Within HSE06@PBE, tetragonal KLaSn2O6 [#123] is found to have a theoretical Eg of 3.18 eV. Within HSE, the orthorhombic Au5Ag6Zn (001) surface [#71] (film thickness 6.0 Å) is found to have a theoretical Eg of 0.00 eV. orthorhombic Fe2GeO5 [#63] was studied in PBEsol+DMFT, where its theoretical Eg equals 4.09 eV. The (110) surface of HfV2P [Cmcm] (12.6 Å film) was studied in HSE, where its theoretical Eg equals 0.00 eV.